Crystal & Space group & Case & Method & Result \\
\hline
In4NP2As & Pm & -1% biaxial strain in the (100) plane & r²SCAN & d_max from As to its first coordination shell 2.661 Å; εzz (z normal to the (100) plane) 0.574 % \\
In4GaAs3Sb2 & Imm2 & under biaxial strain of +0.75% in the (010) plane & r²SCAN & d_max from As to its first coordination shell 2.914 Å; εzz (z normal to the (010) plane) -0.356 % \\
Fe3As2O8 & P-1 & under biaxial strain of +1% in the (001) plane & HSE & d_max from As to its first coordination shell 1.705 Å; εzz (z normal to the (001) plane) -0.834 % \\
BaGeAs2O8 & C2/m & under biaxial strain of +0.8% in the (001) plane & r²SCAN & d_max from As to its first coordination shell 1.722 Å; εzz (z normal to the (001) plane) -0.429 % \\
Al6AsP5 & Cm & [001] axis strained uniaxially by +1% & r²SCAN & d_max from As to its first coordination shell 2.446 Å; avg. transverse strain εT -0.241 % \\
Ga6As3P2Sb & Cm & +1% uniaxial strain along [001] & r²SCAN & d_max from As to its first coordination shell 2.601 Å; avg. transverse strain εT -0.217 % \\
MnP-type rhodium monoarsenide & - & [001] axis strained uniaxially by -0.8% & r²SCAN & d_max from As to its first coordination shell 2.615 Å; avg. transverse strain εT 0.266 % \\
K2SiAsP & Ima2 & - & HSE & d_max from As to its first coordination shell 2.372 Å \\
Sr2AuAsO6 & C2/m & under biaxial strain of +0.75% in the (010) plane & HSE & d_max from As to its first coordination shell 1.901 Å; εzz (z normal to the (010) plane) -0.568 % \\
In8AlGaAs10 & Cm & [010] axis strained uniaxially by -1% & r²SCAN & d_max from As to its first coordination shell 2.646 Å; avg. transverse strain εT 0.268 % \\
Ga3Al2AsNP3 & C222_1 & - & r²SCAN & d_max from As to its first coordination shell 2.462 Å \\
Rb2SrCaAsP & Pm & [100] axis strained uniaxially by -1.5% & HSE & d_max from As to its first coordination shell 3.398 Å; avg. transverse strain εT 0.490 % \\
PbAs & C2/m & [001] axis strained uniaxially by -3% & r2SCAN+rVV10 & d_max from As to its first coordination shell 2.424 Å; avg. transverse strain εT 0.782 % \\
InAuAs2 & C2/m & +1.6% biaxial strain in the (001) plane & r²SCAN & d_max from As to its first coordination shell 2.561 Å; εzz (z normal to the (001) plane) -1.695 % \\
Ga7P2As3Sb2 & Cm & under 0.5 GPa & r²SCAN & d_max from As to its first coordination shell 2.480 Å; volume change -0.755 % \\
Ga5AlN2As4 & Cm & [001] axis strained uniaxially by +3% & r²SCAN & d_max from As to its first coordination shell 2.592 Å; avg. transverse strain εT -0.804 % \\
Sc4As2Se3 & C2/m & [010] axis strained uniaxially by +1.5% & HSE & d_max from As to its first coordination shell 2.665 Å; avg. transverse strain εT -0.338 % \\
Sr3Ga2As4 & C2/m & [010] axis strained uniaxially by -0.5% & r²SCAN & d_max from As to its first coordination shell 2.632 Å; avg. transverse strain εT -0.006 % \\